DFT results

Task: estimate the a collision-limit estimate on ωB97M(2)//PBE0-D3(BJ) result for the gas-phase reaction SeMeCl → SeMe + Cl (remark: not checked against measurements).
Answer: log10 of an upper bound on the high-pressure rate constant in s⁻¹ at 200 °C -12.5, log10 of an upper bound on the high-pressure rate constant in s⁻¹ at 300 °C -7.5 and log10 of an upper bound on the high-pressure rate constant in s⁻¹ at 400 °C -4.0

Q: What does r2SCAN+rVV10 give for an antiparallel bilayer of MgCl2 on H-MoTe2 with its upper layer shifted 7/12 of the cell's long diagonal from AbA AcB stacking (sites lettered from the bottom, anions in capitals, strained to a common lattice, AbA BaC is at 1/3) (remark: not checked against measurements)?
A: The stacking energy relative to AbA BaC is 11.03 meV per unit cell, the vertical separation between the closest atomic planes of neighboring layers is 3.551 Å and the change in electrostatic potential from the bottom vacuum to the top vacuum is 157.7 mV.

Task: estimate the CCSD(T)//ωB97X-D3(BJ) result for the gas-phase dissociative ionization e⁻ + SiMe3(OMe) → SiMe3 + OCH3⁺ (rearranged) + 2 e⁻ (remark: not checked against measurements).
Answer: 0 K thermochemical limit for the reaction 12.25 eV

Task: estimate the B2GP-PLYP-D3(BJ)//ωB97X-D3(BJ) result for the gas-phase dissociative electron attachment e⁻ + GeCl3(OiPr) → GeCl2(OiPr)⁻ + Cl (remark: not checked against measurements).
Answer: 0 K thermochemical limit for the reaction 0.37 eV